Calculated properties

With r²SCAN+rVV10, we obtain for the magnesium manganese iodide MgMnI5 (Cm) a site magnetic moment (max.) of 4.27 μB, a spontaneous magnetization of 0.19 T, a Fermi-level spin polarization magnitude of 95 % and an energy by which FM order is favored over the best competing order of 16 meV per magnetic atom.

With r²SCAN+rVV10, we obtain for Li2MgIr2 (I4/mmm) (remark: the magnetic order is undecided) a site magnetic moment (max.) of 0.17 μB, a spontaneous magnetization of 0.05 T, a Fermi-level spin polarization magnitude of 10 % and an energy by which FM order is favored over the best competing order of 0.8 meV per magnetic atom.

Calculations on ReO2 (rhenium(IV) oxide) (C2/c) with DFT (r2SCAN) yield a site magnetic moment (max.) of 0.40 μB, a spontaneous magnetization of 0.00 T and an energy by which FM order is favored over the best competing order of -39 meV per magnetic atom.

With DFT (r2SCAN), we obtain for B2 TaRu (Pm-3m) (remark: the magnetic order is undecided) a site magnetic moment (max.) of 0.51 μB, a spontaneous magnetization of 0.20 T, a Fermi-level spin polarization magnitude of 59 % and an energy by which FM order is favored over the best competing order of 4.4 meV per magnetic atom.